Simulation summary

- c-boron nitride, carbon-hydrogen pair (C$_\text{B}$–H$_\text{i}$), charge +1, spin 1/2, about C3v symmetry, nucleus: B with 4 N at 1.53 to 1.57 Å, 3.0 Å from the atom with the most spin, mean of 3 alike: HSE boron-11 quadrupole coupling constant (QCC) -0.36 MHz, nuclear quadrupole coupling asymmetry η 0.20, spin density integrated over the atom's Voronoi cell -0.001 electrons, s-orbital spin population in the atom's PAW sphere -0.001 electrons, net p-electron spin within the atom's projector augmented-wave sphere -0.004 electrons